compound & symmetry & theory & remark & formation energy per atom [eV per atom] \\
\hline
Hg₂PbGeP₄ & I4̄ & DFT-PBEsol & - & 0.10 \\
LaPdSi & P6̄m2 & r²SCAN-L & - & -0.91 \\
Ba₃GeO & Pm3̄m & DFT-PBEsol & - & -1.38 \\
Zr₃Ti₃CoSe₂ & P6̄2m & rev-vdW-DF2 & - & -0.79 \\
Mg₂ZrN₂ & P3̄m1 & DFT-HSE06 & - & -1.09 \\
SrMgZn₂ & Amm2 & MACE-MPA-0 (machine-learned potential) & - & -0.13 \\
In₃Al₄SbAs₆ & Cm & SevenNet-l3i5 (machine-learned potential) & - & -0.34 \\
ZnGe & Cm & PET-MAD-S 1.6 (machine-learned potential) & - & 0.19 \\
In₄AlP₄Sb & R3m & DFT-PBEsol & - & -0.20 \\
RbCrSe₂ & I4̄m2 & SevenNet-0 (machine-learned potential) & doubtful: it relaxed to a cell whose proportions differ from the given one's by over 8% & -0.72 \\
Sr₂MgSe₃ & P3̄m1 & DFT-PBEsol & - & -1.76 \\
SrPdCu₄ & P6̄m2 & vdW-DF-cx & - & -0.19 \\
HfAgGa2 & P4/mmm & DFT-PBEsol & - & -0.35 \\
HfIn₂Al & I4̄m2 & DFT-PBEsol & - & -0.18 \\
NbFeNiSi₂ & I4̄m2 & DFT-r2SCAN & - & -0.40 \\
Pb4Cd2Se3Te3 & Cm & AM05 & doubtful: it includes the strain energy of another functional's geometry & -0.40 \\
HfSnTe₃S & P1̄ & DFT-r2SCAN & doubtful: it includes the strain energy of another functional's geometry & -0.67 \\
Li₂InAlTe₄ & I4̄ & PET-MAD-S 1.6+D3(BJ) (machine-learned potential) & - & -0.82 \\
Ag₂CdSiSTe₃ & Cm & r²SCAN+SOC & - & -0.29 \\
AgAu₅Ga₂ & I4/mmm & DFT-HSE06 & doubtful: it relaxed to a cell whose proportions differ from the given one's by over 8% & -0.07 \\
BaLaSi2Ge2 & P-3m1 & DFT-r2SCAN & - & -0.58 \\
HfTi₂GeO₈ & C2/m & DFT-r2SCAN & - & -3.08 \\
HfZr₂Pt₃Ni₃Zn₃ & Imm2 & r²SCAN+rVV10 & - & -0.66 \\
HfPbGe₂O₈ & C2/m & DFT-PBEsol & - & -1.88 \\
TeCl & C2/m & rev-vdW-DF2 & doubtful: it includes the strain energy of another functional's geometry & -0.46 \\
Ba₂CdIn₂O₆ & C2/m & r²SCAN+D3(BJ)-ATM & - & -1.86 \\
La₄O₄TeS & Cmmm & DFT-r2SCAN & - & -3.38 \\
ScAuCo₄ & F4̄3m & r²SCAN+rVV10 & - & -0.21 \\
Mg₂PdNi & P4/mmm & DFT-HSE06 & - & -0.50 \\
Th₂NAsO & P3m1 & LAK & doubtful: it includes the strain energy of another functional's geometry & -2.58 \\
RbCdInBr6 & P312 & PBEsol+D3(BJ) & doubtful: it relaxed to a cell whose proportions differ from the given one's by over 8% & -1.31 \\
RuPd₃ & Pm3̄m & r²SCAN+rVV10 & - & 0.23 \\